compound	symmetry	system	theory	result
PtSSe	P-3m1	Br_S defect, 1 in 8	PBE+D3(BJ)	lattice constant a 3.689 Å; lattice constant c 9.689 Å; mean distance from the doped site to its 3 nearest neighbours 2.632 Å; change in volume per atom 2.696 %
InGaAl2P4	P3m1	(11-20) surface, 9.8 Å film	SCAN	ionization potential 5.73 eV